First-principles data

We ran hybrid DFT (HSE06) on Cl on O's site in amorphous InGaZnO4 of low density (5.24 g/cm³) (at an O site originally bonded to Ga at 1.82 Å, Zn at 1.90 Å, In at 2.11 Å) (remark: a learned potential made the glass; not checked against measurements; one site in one model) and found that its reaction energy of filling the O vacancy (negative if favourable) (from ½Cl2, charge 0 when empty and +1 when filled, Fermi level at the conduction band minimum) is -1.74 eV and its reaction energy of filling the O vacancy (negative if favourable) (from ½Cl2, charge +2 when empty and +1 when filled, Fermi level at the conduction band minimum) is -2.70 eV.